First-principles data

- Co2Ge4ThTi (Immm): r²SCAN net magnetic moment μ 0.00 Bohr magnetons per atom
- MgNi2P2 (I4/mmm): PBEsol minimum eigenvalue of the electron-phonon resistivity tensor ρe-ph at 300 K 10.98 μΩ cm, maximum-to-minimum directional resistivity ratio 1.83, Ziman resistivity ρe-ph at T = 77 K 2.28 μΩ cm, phonon-limited TCR at 300 K 0.38 % per K, electron momentum relaxation time at 300 K (Drude model) 12.2 fs, plasma frequency (PBEsol) 5.06 eV
- silicon diiodide (P-3m1): HSE06 calculated Eg^dir 2.25 eV
- paraelectric antimony sulfoiodide: r²SCAN hole effective mass in the heaviest direction 1.35 m₀, VB1–VB2 splitting at the VBM 0.00 eV, smallest vertical gap to the next band up among states near the conduction band edge 0.00 eV, closest approach in energy of the top valence band to the next lower band around the VBM 0.00 eV, maximum electron or hole effective mass over all directions (r2SCAN) 1.83 m₀